- adsorbate-free Si(100) with buckled Si-Si dimers in a p(2×2) arrangement, surface Si atom (bonded to 3 Si, and to C of the adsorbate; 0.4 Å below the adsorbate-free surface's top heavy atom; one of 2 alike) beside intact adsorbed CH2, 0.85 nm⁻² coverage: r²SCAN+rVV10 shortest bond length Si-Si 2.34 Å, longest bond length Si-Si 2.36 Å, bond length Si-C (to the adsorbate) 1.91 Å